Calculated properties

formula & case & method & remark & (1−/1+) thermodynamic transition level above the valence band edge [eV] & (1−/1+) thermodynamic transition level below the conduction band edge [eV] \\
\hline
4H-SiC & carbon-site gadolinium, on the 2a site with 4 Si neighbours at a mean 1.89 Å & DD-RSH-CAM & this method missed its lab check; 4f levels left out & 2.66 & 0.68 \\